According to HSE06 + one-dimensional multiphonon theory, the (Zr_Si–Ga_Si) defect complex in low quartz (silicon dioxide) (spin magnetic moments of 1 and 0 μB in charge states 0 and -1, respectively) (remark: the pair isn't bound at some charges; the carrier changes its orbital on the way; from an extrapolated curve; near or past the s-wave limit, so it only shows fast capture; depends on where the coupling is taken; such values missed their lab check badly, and real capture can be far faster) has a σ_p (direct multiphonon, 300 K, q = -1) of 1.2e-13 cm², a σ_p (direct multiphonon, 150 K, q = -1) of 2e-13 cm², a σ_p (direct multiphonon, 450 K, q = -1) of 9.3e-14 cm², a nonradiative hole capture coefficient at 300 K, direct multiphonon emission, for a centre initially in charge state -1 of 6.9e-07 cm³/s and an apparent activation energy E_σ for hole capture at charge -1, from the cross-section near 300 K of -0.02 eV.
According to HSE06 + one-dimensional multiphonon theory, Li on Zn's site next to N on O's site in InGaZnO4 (P2/m) (with its cations ordered, on the O site with 2 Ga + 2 Zn neighbours at a mean 2.03 Å, net spin 0 μB at charge 0 and 1 μB at charge -1, in a metastable form at charge 0) (remark: one charge is never the lowest (negative U); a lower electronic state was found; other routes probably dominate; near or past the s-wave limit, so it only shows fast capture; such values missed their lab check badly, and real capture can be far faster) has a σ_p (direct multiphonon, 300 K, q = -1) of 8e-15 cm², a σ_p (direct multiphonon, 150 K, q = -1) of 9.1e-15 cm², a σ_p (direct multiphonon, 450 K, q = -1) of 7.7e-15 cm², a nonradiative hole capture coefficient at 300 K, direct multiphonon emission, for a centre initially in charge state -1 of 6.5e-08 cm³/s and an apparent activation energy E_σ for hole capture at charge -1, from the cross-section near 300 K of 0.00 eV.
According to DD-r²SCAN + one-dimensional multiphonon theory with HSE06 coupling, a Pb_Zn center in wurtzite zinc(II) oxide (P63mc) (spin magnetic moments of 0 and 1 μB in charge states +2 and +1, respectively) (remark: other routes probably dominate; such values missed their lab check badly, and real capture can be far faster) has a σ_p (direct multiphonon, 300 K, q = +1) of 4.3e-21 cm².
At the HISS + one-dimensional multiphonon theory with HSE06 coupling level, a La_Zr center in ordered Hf0.5Zr0.5O2 (Pc) (spin magnetic moments of 2 and 1 μB in charge states +1 and 0, respectively) (remark: the same atoms are lower as another defect; the host also self-traps holes; near or past the s-wave limit, so it only shows fast capture; such values missed their lab check badly, and real capture can be far faster) shows a σ_p (direct multiphonon, 300 K, q = 0) of 1.8e-14 cm².
At the r²SCAN + one-dimensional multiphonon theory with HSE06 coupling level, Re on Ga's site in beta-Ga2O3 (C2/m) (on the Ga site with 6 O neighbours at a mean 2.00 Å, net spin 2 μB at charge +2 and 3 μB at charge +1) (remark: from an extrapolated curve; other routes probably dominate; such values missed their lab check badly, and real capture can be far faster) shows an electron-capture cross section of the +2 charge state at 300 K, direct multiphonon process of 6.6e-18 cm².
At the HISS + one-dimensional multiphonon theory with HSE06 coupling level, the (F_C–C_Si) defect complex in 4H-silicon carbide (P63mc) (hk configuration, Si(h) and C(k) sites, total magnetic moment 1 μ_B for q = 0 and 0 μ_B for q = -1) (remark: from an extrapolated curve; other routes probably dominate; such values missed their lab check badly, and real capture can be far faster) shows a σ_p (direct multiphonon, 300 K, q = -1) of 1.1e-24 cm².
At the r²SCAN + one-dimensional multiphonon theory with HSE06 coupling level, a W_i center in monoclinic hafnia (spin magnetic moments of 0 and 1 μB in charge states +4 and +3, respectively) (remark: the spin is unsure; a lower electronic state was found; from an extrapolated curve; other routes probably dominate; such values missed their lab check badly, and real capture can be far faster) shows an electron-capture cross section of the +4 charge state at 300 K, direct multiphonon process of 6.2e-24 cm².
At the r²SCAN + one-dimensional multiphonon theory with HSE06 coupling level, N on O's site in monoclinic ZrO2 (P21/c) (on the O site with 3 Zr neighbours at a mean 2.09 Å, net spin 0 μB at charge +3 and 1 μB at charge +2, in a metastable form at charge +2) (remark: one charge is never the lowest (negative U); the spin is unsure; a lower electronic state was found; one vibration describes it poorly; the host also self-traps holes; the repulsion is overstated; such values missed their lab check badly, and real capture can be far faster) shows a σ_p (direct multiphonon, 300 K, q = +2) of 1.4e-21 cm².